Computed values

Within r2SCAN meta-GGA, the (010) surface of NaBe4P3 (space group Cmcm) is found to have an ionisation energy of 3.94 eV.
Within HSE06 with spin-orbit coupling, K4Pd3S2 (space group P-3m1) is found to have a theoretical band-gap energy of 0.34 eV.
KAgCuSbS4 (space group I-4) was studied in HSE06+D3, where its theoretical band-gap energy equals 1.63 eV.
InPO4 (space group Pnma) (face: (1 2 1)) was studied in a search for surface states (r2SCAN) (remark: may differ on a face or cut of like energy), where its theoretical combined extension of occupied and unoccupied surface states into the gap equals 0.92 eV, its theoretical band gap narrowing due to occupied surface states equals 0.57 eV and its theoretical extent of unoccupied surface states into the band gap equals 0.35 eV.
Within a learned potential, on a structure that the potential relaxed and DFT didn't, Pd2ZnTl (space group P4/mmm) is found to have a volume after relaxation with a machine-learning interatomic potential instead of DFT of 15.92 A^3/atom, a ΔE_f with both energy and relaxation from an ML potential instead of DFT of -0.416 eV/atom and a MLIP energy above competing phases (MLIP-relaxed structure, no DFT relaxation) of 57 meV per atom.
Within r2SCAN meta-GGA, ordered SiTe1.25Se0.75 (space group I-4c2) is found to have an E_form of -0.25 eV/atom.
The (001) facet of Ba3NTe (space group Imma) was studied in r2SCAN meta-GGA, where its work function equals 2.64 eV.
Ba5BeB2N6 (space group P4/mmm) was studied in HSE06 with spin-orbit coupling, where its theoretical band-gap energy equals 2.67 eV.